Simulation summary

A La-on-Al substitution paired with a C-on-Al substitution (LaAl–CAl) in alpha-aluminum(III) oxide (charge +1, atom: C with 3 O at 1.29 to 1.30 Å and 1 La at 3.26 Å, part of the defect) was studied in HSE06 ΔSCF on r²SCAN geometries (remark: such values missed their lab check), where its core-level C 1s binding-energy shift (relative to C on Al's site at charge +1) equals -0.06 eV.